NiAu2Zn [P4mm]; DFT (PBEsol); min. optical phonon freq. at Γ (imag. as negative) 67.24 cm⁻¹
Ga3AlBAs5 [Cm]; r2SCAN+D3(BJ); formation energy -0.32 eV per atom
LaCuRhGe2 [I-4m2]; HSE03; computed bandgap energy 0.00 eV
zirconium niobium vanadium nitride ZrNb2VN4 [Imm2], (100)-oriented surface, d_slab = 7.4 Å; r2SCAN+SOC; electronic DOS in a window of about ±0.2 eV centered on the Fermi energy 0.545 states/eV per atom